Simulation summary

Calculations on BaLuAgS<sub>3</sub> in #63 (under biaxial strain of +0.5% in the (001) plane) with MACE-MPA-0+D3(BJ) (machine-learned potential) yield a strain-induced change in total energy of 0.451 meV/atom and an avg. in-plane stress (+ = tension) of 0.621 GPa.

With GW (G₀W₀@HSE06), we obtain for PbSe in I-43m a lowest photon energy hν with α ≥ 10 μm⁻¹ of 3.607 eV, an optical reflectance for 589 nm light of 13.00 %, a refractive index n (λ = 589 nm) of 2.128, an extinction coefficient at 589 nm of 0.000, a refractive index n (λ = 193 nm) of 2.029 and an extinction coefficient at 193 nm of 2.496. In the lab, PbSe (Fm-3m) shows a refractive index of 4.59 (at 3000 nm, average of several specimens, reflection).

Calculations on Sr3Zn3SeTeS4 in C2 with PET-MAD-S 1.6 (machine-learned potential) yield a formation energy per atom of -1.48 eV per atom.

Calculations on Rh<sub>3</sub>AgCu<sub>2</sub>Al<sub>2</sub> in #47 ([010] axis strained by +1.6%, remaining dimensions unchanged) with r²SCAN yield an electronic DOS in a window of about ±0.2 eV centered on the Fermi energy of 0.358 states/eV per atom, a strain-induced change in total energy of 3.211 meV/atom and a σ (uniaxial, tension positive) of 4.711 GPa.

With r2SCAN+rVV10, we obtain for MnGeS<sub>4</sub> in #12 a unit-cell edge length a of 12.77 Å, a unit-cell parameter b of 3.384 Å, a c-axis lattice parameter of 5.906 Å, a crystal density of 3.735 g cm⁻³, an average distance from each atom to its closest neighbor of 2.356 Å and a lattice parameter β (conventional cell) of 117.0 degrees.

Calculations on Ba<sub>2</sub>InO<sub>3</sub>Br in #129 with GGA-PBEsol yield a θ<sub>D</sub> from the mean sound velocity of 279.3 K.

With GGA-PBEsol, we obtain for Sn<sub>6</sub>S<sub>2</sub>PoTe<sub>3</sub> in #12 (+1.5% axial strain in the [010] direction) a cell volume per atom of 28.9 Å3/atom.

With GGA-PBEsol, we obtain for RhAlCu2 in Pmm2 a cell volume per atom of 12.7 Å3/atom.

Calculations on YScTa<sub>2</sub>O<sub>8</sub> in #82 with MACE-MPA-0 (machine-learned potential) yield an elastic stiffness c11 of 218.7 GPa, an elastic stiffness c12 of 162.6 GPa, an elastic stiffness c13 of 69.96 GPa, an elastic stiffness c33 of 200.3 GPa and an elastic stiffness c44 of -1.69 GPa.

Calculations on BaPtAs<sub>2</sub> in #63 with GGA-PBEsol yield an electronic DOS in a window of about ±0.2 eV centered on the Fermi energy of 0.354 states/eV per atom.

With LDA, we obtain for Co<sub>7</sub>In in #225 (under an applied pressure of 2.5 GPa) a magnetic moment of 1.18 Bohr magnetons per atom.

Calculations on H2Mn2O3 in P-3m1 with r2SCAN+rVV10 (remark: not the ground state) yield a formation energy per atom of -1.56 eV per atom.

With evGW0@r2SCAN, we obtain for C9H8ClNO3 in P-1 (at 6 GPa) a calculated band gap of 4.94 eV.

Calculations on Fe<sub>2</sub>ZnAl in #139 (ferromagnetic) with HSE12 yield a calculated band gap of 0.00 eV.

With GGA-PBEsol, we obtain for HfAgF<sub>6</sub> in #148 (remark: doubtful: it relaxed to a cell whose proportions differ from the given one's by over 8%) a formation energy per atom of -2.67 eV per atom.

Calculations on Ag<sub>2</sub>HgSnSTe<sub>3</sub> in #8 (under biaxial strain of -1.6% in the (010) plane) with r²SCAN yield a cell volume per atom of 30.8 Å3/atom.